| formula | space group | case | method | remark | result |
|---|---|---|---|---|---|
| CaPt2Ge2 | P4/nmm | - | DFT-r2SCAN | not checked against measurements; the lattice has imaginary phonons at 295 K in one or more functionals | specific Sharvin conductance, (001) plane 0.178 ×10¹⁵ S/m²; specific Sharvin conductance, (100) plane 0.683 ×10¹⁵ S/m²; specific Sharvin conductance, (110) plane 0.684 ×10¹⁵ S/m²; specific Sharvin conductance, (101) plane 0.636 ×10¹⁵ S/m²; specific Sharvin conductance, (111) plane 0.657 ×10¹⁵ S/m²; average Sharvin conductance per unit area over all plane orientations 0.554 ×10¹⁵ S/m² |
| PtAg3 | Pm-3m | - | LAK | not checked against measurements | specific Sharvin conductance, (001) plane 0.692 ×10¹⁵ S/m²; specific Sharvin conductance, (110) plane 0.725 ×10¹⁵ S/m²; specific Sharvin conductance, (111) plane 0.709 ×10¹⁵ S/m²; average Sharvin conductance per unit area over all plane orientations 0.703 ×10¹⁵ S/m² |
| NiSbSe | P213 | r2SCAN structure | r2SCAN + spin-orbit coupling | - | specific Sharvin conductance, (001) plane 0.346 ×10¹⁵ S/m²; specific Sharvin conductance, (110) plane 0.317 ×10¹⁵ S/m²; specific Sharvin conductance, (111) plane 0.322 ×10¹⁵ S/m² |
| B2 ScCd | Pm-3m | r2SCAN structure | LAK | - | specific Sharvin conductance, (001) plane 0.560 ×10¹⁵ S/m²; specific Sharvin conductance, (110) plane 0.645 ×10¹⁵ S/m²; specific Sharvin conductance, (111) plane 0.672 ×10¹⁵ S/m² |
| ZrCo2Si2 | I4/mmm | r2SCAN structure | DFT-r2SCAN | - | specific Sharvin conductance, (001) plane 0.734 ×10¹⁵ S/m²; specific Sharvin conductance, (100) plane 0.497 ×10¹⁵ S/m²; specific Sharvin conductance, (110) plane 0.480 ×10¹⁵ S/m²; specific Sharvin conductance, (101) plane 0.535 ×10¹⁵ S/m²; specific Sharvin conductance, (111) plane 0.509 ×10¹⁵ S/m² |
| TiCuSi | Pnma, orthorhombic | crystal structure from r2SCAN, cell edges b, a, c in order of increasing length | LAK | - | specific Sharvin conductance, (001) plane 0.340 ×10¹⁵ S/m²; specific Sharvin conductance, (100) plane 0.494 ×10¹⁵ S/m²; specific Sharvin conductance, (010) plane 0.360 ×10¹⁵ S/m²; specific Sharvin conductance, (110) plane 0.389 ×10¹⁵ S/m²; specific Sharvin conductance, (101) plane 0.455 ×10¹⁵ S/m²; specific Sharvin conductance, (011) plane 0.359 ×10¹⁵ S/m² |
| SrGaGe | P6₃/mmc, hexagonal | r2SCAN-relaxed structure | r2SCAN + spin-orbit coupling | - | specific Sharvin conductance, (0001) plane 0.312 ×10¹⁵ S/m²; specific Sharvin conductance, (101̄0) plane 0.223 ×10¹⁵ S/m²; specific Sharvin conductance, (112̄0) plane 0.223 ×10¹⁵ S/m²; specific Sharvin conductance, (101̄1) plane 0.231 ×10¹⁵ S/m² |
| YMg₄Cu | Cmmm, orthorhombic | r²SCAN geometry, c < a < b setting | LAK | - | specific Sharvin conductance, (001) plane 0.465 ×10¹⁵ S/m²; specific Sharvin conductance, (100) plane 0.305 ×10¹⁵ S/m²; specific Sharvin conductance, (010) plane 0.273 ×10¹⁵ S/m²; specific Sharvin conductance, (110) plane 0.298 ×10¹⁵ S/m²; specific Sharvin conductance, (101) plane 0.471 ×10¹⁵ S/m²; specific Sharvin conductance, (011) plane 0.465 ×10¹⁵ S/m² |